Simulation summary

Formula & Symmetry & System & Functional & Remark & Fermi contact hyperfine constant of ⁷⁵As [MHz] & b(⁷⁵As) (anisotropic hf term, A∥ = a + 2b) [MHz] \\
\hline
zinc-blende GaAs & F-43m & Ga on As's site next to N on As's site, charge 0, spin 1, about Cs symmetry, nucleus: As with 4 Ga at 2.45 to 2.47 Å, 4.02 Å from the atom with the most spin, mean of 2 alike, the lower in isotropic coupling's size of 2 such & r2SCAN on HSE06 geometries & the ground state is unsure; the isotropic part lacks core polarization; in a test radical the isotropic part was over 25% off the all-electron value & 24.4 & 7.88 \\